Computed values

[DFT (r2SCAN)] SrLu2S4 (100) [Pnma]: surface energy = 0.7 J/m2